First-principles data

crystal & space group & case & theory & surface energy γ [J m-2] \\
\hline
Mg3Hg12FeS16 & I-43m & (001) surface & r²SCAN+rVV10 & 0.67 \\
tetragonal Co₂CeGe₂ & I4/mmm & (001) facet & r²SCAN & 1.35 \\
trigonal SrAs$_{2}$O$_{6}$ & P-31m & (11-22) slab & r²SCAN & 0.79 \\
orthorhombic Ti$_{3}$W$_{13}$ & Amm2 & (0 3 1) slab & r²SCAN & 3.53 \\